First-principles data

Crystal  Space group  Case  Theory  Average κ_L at 300 K (MLIP, BTE) [W m⁻¹ K⁻¹]  MLIP-BTE lattice thermal conductivity κ_L in the best-conducting direction at 300 K [W m⁻¹ K⁻¹]  Phonon thermal conductivity κ_ph in the direction where it is lowest, from the Boltzmann equation with an ML potential at 300 K [W m⁻¹ K⁻¹]  Ratio of κ_L along the most conductive direction to that along the least conductive at 300 K (Boltzmann transport, ML interatomic potential)  MLIP-BTE average κ_lat at 300 K with no isotope scattering [W m⁻¹ K⁻¹]  Mode-averaged relative phonon linewidth ⟨Γ/ω⟩ (MLFF + BTE, 300 K) [%]
Co2CaO4  Pmmn  temperature: 300  Boltzmann equation in PET-MAD, on a structure that the potential relaxed and DFT didn't  25.14  34.02  12.72  2.67  25.46  0.56
Th2P2Te  P-3m1  temperature: 300, grain: 50  Boltzmann equation in PET-MAD, on a structure that the potential relaxed and DFT didn't  4.86  5.22  4.16  1.26  4.92  0.68